First-principles data

We ran r2SCAN+rVV10 on La$_2$GeI$_2$ in Pmmn and found that its net moment is 0.00 μB per atom. We ran HSE06 on GeO2 in Pnma and found that its net moment is 0.00 μB per atom. When K2HgF2 in P4/nmm is calculated with HSE06, the calculated least direct gap is 2.17 eV. We ran r2SCAN on Co$_9$H in P6$_3$mc and found that its density is 9.03 g/cm³, its cohesive energy is 4.44 eV/atom and its states at Fermi level is 0.69 per eV per atom. When CeFe4B4 in P42/n is calculated with PBE, the volume is 10.3 Å³ per atom. When KCr$_5$Se$_8$ in C2/m is calculated with r2SCAN, the energy of formation is -0.95 eV per atom. When TlCuHfSe3 in Cmcm is calculated with HSE06, the energy of formation is -1.00 eV per atom. We ran PBEsol on CrVO$_5$ in P4/n and found that its width of the frontier d band is 1.07 eV, its strongest hopping in the frontier d bands is 0.122 eV, its dimensions in which the strong hoppings join the ions is 2 and its spread of the frontier d orbitals' levels is 0.00 eV.